Calculated properties

cyclo[CH(CH2CH3)CH2CH2CH2CH2] adsorbed on Mo(110); rev-vdW-DF2 (remark: this method missed its lab check); ΔE_ads (negative for stable adsorption): -0.77 eV; formation energy relative to CH4(g) and H2(g): 3.87 eV
antipolar orthorhombic Pbca ZrO2 with cation fractions of 12.5% gallium and 12.5% niobium, stress-free, one quasi-random Zr24Ga4Nb4O64 cell; r2SCAN+rVV10; unit-cell volume per cation site: 32.64 Å^3
beta-Si3N4, Sc-for-Si substitution (Sc_Si), charge -1, atom: Si with 4 N at 1.66 to 1.75 Å, 3.0 Å from the defect; r²SCAN; net Bader charge on Si in the ground state: 3.09 e; shift in the QTAIM atomic charge of Si from its value in the defect-free crystal: 0.01 e
amorphous In-Ga-Zn-O (In:Ga:Zn = 1:1:2), O atom (bonded to 4 In; 3.57 Å from the defect) at interstitial H (charge -1; as a hydroxyl; nearest metals Zn at 2.4 Å, Zn at 2.4 Å, Zn at 2.5 Å, Ga at 2.8 Å and In at 3.0 Å); r²SCAN (remark: such values missed their lab check; a learned potential made the glass; it may ionize in a larger cell; metals trap two of the electrons, and in HSE06 such forms are almost never as stable as charge +1; the sign means little, as η is near 1); ¹⁷O NMR quadrupolar coupling parameter C_Q: -1.78 MHz; EFG asymmetry parameter η: 0.99
monoclinic (P21/c) ZrO2 with Sc on 6.25% of the cation sites and compensating vacancies on 1.56% of the O sites, clamped to the polar phase's (001) plane at -2% biaxial strain, in its own lowest orientation, one quasi-random Zr30Sc2O63 cell; LDA (remark: not checked against measurements); orientationally averaged static dielectric constant, clamped cell: 18.2; static εzz at fixed strain, z along the film normal, the long axis along z and the twofold axis normal to z: 15.7; one third of the trace of the optical dielectric tensor: 5.27; smallest eigenvalue of the static εr tensor at zero strain change: 15.6; intermediate principal clamped static permittivity ε^S: 19.0; maximum principal value of the clamped static dielectric tensor (constant strain): 20.0
amorphous In-Ga-Zn oxide (In:Ga:Zn = 4:2:3), O atom (neighbours Ga at 1.84 Å (which has 4 O), Ga at 1.86 Å (4 O), In at 2.12 Å (6 O)), defect-free, quenched sample 5; LAK ΔSCF on r2SCAN geometries (remark: not checked against measurements; a learned potential made the glass); O 1s chemical shift in binding energy, referenced to the average of all O sites in the defect-free film: 0.29 eV
the gas-phase dissociative ionization e⁻ + AlH2(SiMe3) → AlH2⁺ + SiMe3 + 2 e⁻; CCSD(T)//ωB97X-D3(BJ) (remark: not checked against measurements); thermochemical onset at 0 K: 10.05 eV
amorphous Al2O3 with 7.2 OH per 100 Å² of surface, bis(cyclopentadienyl)dihydridomolybdenum adsorbed on a full inhibitor layer of bis(dimethylamino)dimethylsilane (bound by SiMe2(NMe2)2 + H* → SiC4H12N* + C2H7N; 1.8 per nm²), less one molecule per cell,, 1.11 nm² cell, gas at 10 Pa; transition-state theory on rev-vdW-DF2//r2SCAN+rVV10 (remark: not checked against measurements; one patch of a glass that a learned potential made; the slab has a lower form; with estimated vibrations); log10 of the fractional coverage of physisorbed or chemisorbed intact molecules in equilibrium with the gas at 250 °C, not counting reactions: -4.1